H on As's site in zinc-blende GaAs (space group F-43m) (neutral, H relaxed off the site, like an interstitial beside a vacancy) was studied in HSE06 (remark: from a small supercell, whose images affect the defect strongly), where its distance from H to Ga (the nearest Ga among the neighbors of H and of its starting site) equals 1.58 Å, its distance from H to Ga (the 2nd to 3rd nearest Ga among the neighbors of H and of its starting site) equals 2.79 Å, its distance from H to Ga (the 4th nearest Ga among the neighbors of H and of its starting site) equals 3.03 Å and its distance from H to As (the 2 nearest As among the neighbors of H and of its starting site) equals 3.24 Å.